Simulation summary

Q: What does DFT (PBEsol) give for Rb1 Te1 (Pbam)?
A: The atomic volume is 37.9 Å³/atom.

Q: What does DFT (PBEsol) give for Al1 As3 In2 (P-3m1)?
A: The frequency of the lowest Γ-point optical mode (negative values denote imaginary frequencies) is 58.21 cm-1.

Q: What does M08-HX give for In4Al2Sb3As3 (P-4m2) (+2.4% biaxial strain in the (001) plane, other dimensions held) (remark: doubtful)?
A: The absorption index k at 589 nm is 0.000.

Q: What does MN12-SX give for Se1 Te1 (C2/m) (+2% isotropic strain within the (001) plane)?
A: The computed Eg is 0.00 eV.
As measured, unstrained Se0.5Te0.5 (alloy, P3121) has an optical gap of 0.75 eV (approximate, nominal composition, optical absorption).

Task: estimate the rVV10 result for Al1 Ti5 W4 (P4/mmm).
Answer: computed Eg 0.00 eV

Q: What does r2SCAN meta-GGA give for FeB4 (Pnnm) (+3% uniaxial strain along [010], other dimensions held)?
A: The density of states within about 0.2 eV of the Fermi energy is 0.326 states/eV per atom, the ΔE vs. the undeformed cell is 14.84 meV/atom and the uniaxial stress (+ tensile, − compressive) is 22.05 GPa.

Q: What does OFR2 give for Ga1 O8 P2 Sr1 (C2/m)?
A: The density of states within about 0.4 eV of the Fermi energy is 0.650 states/eV per atom.

Q: What does r2SCAN meta-GGA give for Fe1 Ir1 Zr2 (P4/mmm) (magnetic ordering: UUD)?
A: The magnetic moment per atom is 0.17 μ_B/atom.